Calculations on CuH (copper(I) hydride) (space group P6₃mc, no. 186) with r²SCAN yield an average atomic basin volume of copper from Bader analysis of 11.7 Å3 and an average atomic basin volume of hydrogen from Bader analysis of 4.1 Å3.
Calculations on AgMn2S4 (space group Fd-3m) with r²SCAN yield an average atomic basin volume of silver from Bader analysis of 20.8 Å3, an average atomic basin volume of manganese from Bader analysis of 9.9 Å3 and an average atomic basin volume of sulfur from Bader analysis of 23.1 Å3.
Calculations on Ag3Au2Zn (space group Cmmm) with r²SCAN yield an average atomic basin volume of silver from Bader analysis of 16.2 Å3, an average atomic basin volume of gold from Bader analysis of 19.8 Å3 and an average atomic basin volume of zinc from Bader analysis of 12.7 Å3.
Calculations on Ba₂GePo₂S₂ (space group P2₁/m, no. 11) with r²SCAN+rVV10 yield an average atomic basin volume of barium from Bader analysis of 27.7 Å3, an average atomic basin volume of germanium from Bader analysis of 17.1 Å3, an average atomic basin volume of polonium from Bader analysis of 48.5 Å3 and an average atomic basin volume of sulfur from Bader analysis of 29.8 Å3.